Computed values

r2SCAN+rVV10 run on surface-fluorinated α-Al₂O₃(0001), 15.3 F nm⁻², ligand transfer F* + AlCl(CH3)2 → Cl* + AlF(CH3)2, which hands Cl to a top Al atom (originally bonded to 3 O and 3 F; already with 2 Cl in place of as many F), 1.37 nm² surface cell finished: zero-point correction to the activation barrier (from the adsorbed state) = 0.01 eV, zero-point correction to the transition-state energy (relative to the separated reactants) = 0.05 eV, zero-point correction to the adsorption energy before reaction = 0.04 eV
ωB97M-V//r2SCAN+rVV10 run on methylated a-SiO₂ slab modeling SiOCH, bearing 2.8 Si-CH₃ groups and 1.4 OH groups per nm², reaction Ru(acac)2(CO)2 → Ru(acac)2(CO)* + CO (Ru(acac)2(CO)2 = bis(acetylacetonato)dicarbonylruthenium), 1.45 nm² supercell (remark: r2SCAN+rVV10 missed its lab check on barriers; one patch of a glass that a learned potential made; the slab may have a lower form) finished: activation barrier (from the adsorbed state) = 1.44 eV, transition-state energy (relative to the separated reactants) = 0.27 eV